{"formula": "Ba6 Ni5 O15", "sg": "#155", "case": "silver substituting for nickel (site 2 of 3), 1 in 5", "xc": "hybrid DFT (HSE06)", "remark": "doubtful: it includes the strain energy of another functional's geometry", "substitution energy [eV]": 4.70}